Simulation summary

| Crystal | System | Method | Remark | Result |
|---|---|---|---|---|
| amorphous Si3N4 with surface densities of 4.3 F per nm² and 4.3 NH per nm² | Br atom (no bond to the surface; accepting 2 H bonds from N) of reacted HBr (split into Br (with no bond to the surface) and H (on N)), at a coverage of 0.86/nm² | r²SCAN ΔSCF on r²SCAN+rVV10 geometries | its lab check passed, but had no case like this; one small patch, and a learned potential made the glass; the surface is metastable, as it has a lower form; other products may be lower | Br 3d5/2 binding energy (referenced to the vacuum level of the adsorbate-free surface, calibrated to one measured line) 71.99 eV |
| Ir(111) slab with a p(2×2) array of O adatoms in threefold fcc positions (¼ monolayer) | Br atom (bonded to 3 Ir of the surface; Br-surface Ir 2.54 to 2.80 Å) of reacted SiBr4 (split into Br2Si (on Ir and O) and 2 × Br (on Ir)), at a coverage of 0.98/nm² | PBEsol ΔSCF on r²SCAN+rVV10 geometries | its lab check passed, but had no case like this; other products may be lower | binding energy of the Br 3d5/2 photoemission line (zero at the Fermi level, calibrated using one measured line) 68.64 eV |
| bare W(110) surface | Br atom (bonded to 3 W of the surface; one of 2 alike) of reacted Br2 (split into 2 × Br (on W)), at a coverage of 0.88/nm² | r²SCAN ΔSCF on r²SCAN+rVV10 geometries | its lab check passed, but had no case like this; other products may be lower | binding energy of the Br 3d5/2 photoemission line (zero at the Fermi level, calibrated using one measured line) 69.83 eV |
| amorphous SiO2 surface at a coverage of 4.1 OH per nm² | Br atom (in Br2Sn; bonded to Sn; one of 2 alike) of the adsorbed product of the step O-H* + O-SnBr3* → (O)2SnBr2* + HBr (earlier: SnBr4 binds at O-H and loses Br as HBr), at a coverage of 0.69/nm² | r²SCAN ΔSCF on r²SCAN+rVV10 geometries | its lab check passed, but had no case like this; one small patch, and a learned potential made the glass; the surface is metastable, as it has a lower form; the product may have lower forms | Br 3d5/2 binding energy (referenced to the vacuum level of the adsorbate-free surface, calibrated to one measured line) 76.25 eV |
| hydroxylated α-Al2O3(0001) surface with 15.3 bridging OH groups per nm² | Br atom (bonded to Ga; accepting 2 H bonds from O; one of 3 alike) of intact adsorbed GaBr3, at a coverage of 0.73/nm² | r²SCAN ΔSCF on r²SCAN+rVV10 geometries | its lab check passed, but had no case like this | Br 3d5/2 binding energy (referenced to the vacuum level of the adsorbate-free surface, calibrated to one measured line) 73.92 eV |
| bare monoclinic HfO2(-111) | Br atom (in Br3Si; bonded to Si) of reacted SiBr4 (split into Br3Si (on Hf and O) and Br (on Hf)), coverage 0.76 per nm² | PBEsol ΔSCF on r²SCAN+rVV10 geometries | its lab check passed, but had no case like this; other products may be lower | Br 3d5/2 binding energy (referenced to the vacuum level of the adsorbate-free surface, calibrated to one measured line) 75.89 eV |